According to PET-OMAD-S+D3(BJ) (machine-learned potential), ordered Hf₀.₅Zr₀.₅Se₂ [P-3m1] (+2% (0001) biaxial strain, out-of-plane dimension fixed) has a strain-induced change in total energy of 7.230 meV atom⁻¹ and an average in-plane stress (tensile positive) of 2.524 GPa.
At the GGA-PBEsol level, Cu₂InGaO₄ [P-3m1] (+4.5% shear deformation between [11-20] and [1-100]) shows a strain-induced change in total energy of 3.970 meV atom⁻¹ and a shearing stress of 2.291 GPa.
According to PET-MAD-S 1.6+D3(BJ) (machine-learned potential), a sheet of ZrS2 (+4% uniaxial strain along a shortest lattice vector, other dimensions held) has a strain-induced change in total energy of 14.32 meV atom⁻¹ and a uniaxial stress (tension positive) of 2.859 N/m.
According to MACE-MPA-0 (machine-learned potential), In₂TaVO₈ [Amm2] (+2.4% strain along [010], no Poisson relaxation) has a strain-induced change in total energy of 4.599 meV atom⁻¹ and a uniaxial tensile stress (negative in compression) of 4.121 GPa.